Calculated properties

transition-state theory on ωB97M-V//r²SCAN+rVV10 run on dried amorphous SiO2, with strained, exposed Si and 1.4 free OH per nm², reaction Ru(tmm)(CO)3 → Ru(tmm)(CO)2* + CO (Ru(tmm)(CO)3 = tricarbonyl(trimethylenemethane)ruthenium), 1.45 nm² cell, gas at 10 Pa (remark: r2SCAN+rVV10 missed its lab check on sticking probabilities; a lower path may exist; one patch of a glass that a learned potential made; the slab has a lower form; with estimated vibrations) finished: log10 of the rate constant from the adsorbed state in s⁻¹ at 250 °C = -3.5
transition-state theory on optB88-vdW//r²SCAN+rVV10 run on clean (110) facet of W, reaction [S]* + Mo(NtBu)2(NMe2)2 → NMe2* + [S]Mo(NtBu)2(NMe2)* (Mo(NtBu)2(NMe2)2 = bis(tert-butylimido)bis(dimethylamido)molybdenum) at a full inhibitor layer of butanethiol (bound by BuSH → C4H9* + S* + ½ H2; 2.7 per nm²), 1.48 nm² supercell, gas pressure 10 Pa (remark: not checked against measurements; an unconfirmed saddle; with estimated vibrations) finished: log10 of the rate constant from the adsorbed state in s⁻¹ at 250 °C = -5.1